Computed values

formula	space group	case	method	electronic DOS g(EF) [states/eV per atom]	avg. Fermi velocity vF [10⁵ m/s]	total energy per atom referenced to zero strain [meV/atom]	applied uniaxial stress (σ > 0 for tension) [GPa]
TiSiS2	Pmm2	+1.5% strain along [100], no Poisson relaxation	PBE+D3(BJ)	0.189	4.303	1.652	2.231